First-principles data

| formula | functional | remark | result |
|---|---|---|---|
| CH2NCH(ads) → CH2(ads) + HCN(ads) on NiSi(010) (Ni–Si termination, axis order b < a < c) | harmonic transition-state theory on r2SCAN+rVV10//rev-vdW-DF2 | the same calculation in rev-vdW-DF2 missed its lab check on barriers | log10 of the forward rate constant in s⁻¹ (200 °C) 0.4; log10 of the forward rate constant in s⁻¹ (300 °C) 2.8; log10 of the forward rate constant in s⁻¹ (400 °C) 4.4; log10 of the backward rate constant in s⁻¹ (300 °C, per site at unit coverages) -1.7 |
| CH2C(CH2)CH2O adsorbed on Ru(10-15) | rev-vdW-DF2 | - | net Bader charge on the adsorbate -0.68 e; work function change on adsorption (one adsorbate per 1.35 nm²) -0.29 eV; highest harmonic wavenumber of the adsorbate 3106 cm-1 |